At the HSE level, the neutral La vacancy (V_La) in tetragonal LaFeSi3 (I4mm) (25-site supercell, all Δμ = 0 relative to the elemental phases) (remark: doubtful: it includes the strain energy of another functional's geometry) shows an E_f of 4.93 eV.

According to PET-OMAD-S (machine-learned potential), neutral W on the Rh site (W_Rh) (next to 12 Rh) in cubic WRh7 (Fm-3m) (32-atom cell, Rh-rich growth conditions) has an E_f of -0.24 eV.

According to LDA, a neutral C-on-Si antisite (site 2 of 2) in TiMoSi2C4 (P3m1) (32-atom cell, from the pure elements) (remark: doubtful: it includes the strain energy of another functional's geometry) has an E_f of 4.43 eV.

At the PET-OMAD-S (machine-learned potential) level, neutral Ge on the Pt site (Ge_Pt) in orthorhombic Ca2Pt2Ge (Fdd2) (30-site supercell, all Δμ = 0 relative to the elemental phases) shows an E_f of 1.16 eV.